DFT results

Compound	Symmetry	System	Functional	Ionization potential [eV]
Pb₂CdS₃	Immm	(001) surface plane, 12.1 Å slab	DFT (LDA)	4.8